Simulation summary

## TiFe4In [F-43m], +2.4% equibiaxial strain in (111)
PBEsol results
remark: doubtful
energy relative to the unstrained cell: 14.37 meV/atom
mean in-plane stress, positive in tension: 7.289 GPa

## ZrNi5 [C2/m]
r2SCAN results
volume: 12.1 Å³/atom

## C4H6Cl10Ge4 [P-1], [010] axis strained uniaxially by -1%
rVV10 results
energy relative to the unstrained cell: 0.060 meV/atom
uniaxial stress, positive in tension: -0.076 GPa

## Pd3Sb2Sn3 [R-3m]
PBEsol results
density: 9.066 g/cm³
mean distance to the nearest neighbour: 2.865 Å
lattice constant a: 6.845 Å
lattice constant c: 12.45 Å
mean distance from the Sb site to its 6 nearest neighbours: 2.865 Å

## LiICl2 [P63/mmc], P = 1 GPa
HSE06 results
theoretical smallest direct gap: 1.922 eV
hole mass (harmonic mean over directions): 0.880 m_e
median energy of the optical transitions: 9.080 eV

## SrAg2Si2 [I4/mmm], +2% equibiaxial strain in (001)
r²SCAN+D3(BJ) results
theoretical band gap: 0.00 eV

## Sr2Pt3AuSn4 [P-4m2]
PET-OMat-S (machine-learned potential) results
volume: 24.2 Å³/atom

## Fe2CoPt [I4/mmm]
vdW-DF2 results
volume: 13.7 Å³/atom

## NaYO2 (sodium yttrium oxide) [P63/mmc], P = 10 GPa
r²SCANh results
theoretical band gap: 5.70 eV

## ordered Mg0.5Hg0.5S0.75Se0.25 [R3m]
PBEsol+D3 results
theoretical band gap: 0.60 eV

## SrMg2As2O8 [R-3]
HSE06 results
lattice constant a: 4.984 Å
lattice constant c: 22.49 Å
density: 4.263 g/cm³
mean distance to the nearest neighbour: 1.837 Å

## valentinite (antimony trioxide)
optB88-vdW results
formation energy: -1.43 eV/atom
experimental value: formation enthalpy = -1417 kJ/mol for Sb4O6 (orthorhombic, single crystal, 298 K)